Simulation summary

| compound | case | functional | remark | ¹¹⁵In quadrupolar coupling constant C_Q [MHz] | quadrupole asymmetry parameter η |
|---|---|---|---|---|---|
| amorphous In-Ga oxide (In:Ga = 2:1) | In atom (bonded to 5 O; 3.74 Å from the defect) at an O vacancy holding one H (charge +1; as H on metal; the missing O was bonded to 2 In and 2 Ga; nearest metals Ga at 1.8 Å, In at 2.2 Å, Ga at 2.3 Å, In at 2.4 Å and Ga at 3.4 Å) | r2SCAN | such values missed their lab check, which had only other elements; a learned potential made the glass; the structure isn't a minimum in HSE06 | 139 | 0.42 |